DFT results

r²SCAN gives cubic AlAs in No. 216 (one-dimensional strain normal to (111), laterally clamped) (remark: not checked against measurements) an ideal strength in uniaxial strain (first peak of the true stress) of 14.7 GPa, an engineering tensile strain at the peak stress of 16.5 % and a ratio of the ideal strength to the longitudinal modulus of 0.095. RPBE predicts that tetragonal NbAl3 in No. 139 (D0₂₂ lattice strained normal to the (110) plane, in-plane lattice parameters held fixed) (remark: not checked against measurements) has an ideal strength in uniaxial strain (first peak of the true stress) of 24.4 GPa and an engineering tensile strain at the peak stress of 21 %.